As segregated at the Σ7 (21-30)[0001] symmetric tilt grain boundary in hcp Ru, Ru substitutional site, 2.3 Å off the boundary plane, 1 solute/0.61 nm² by DFT (r2SCAN) (remark: this method missed its lab check) => solute segregation energy, referenced to a substitutional site in bulk Ru (negative values favour segregation) -0.91 eV